Computed values

With r2SCAN meta-GGA, we obtain for SnWO4 (P21/c) a ΔEf of -1.98 eV atom⁻¹. In experiments on SnWO4 (phase not stated), the formation enthalpy is -1163 kJ/mol (298 K).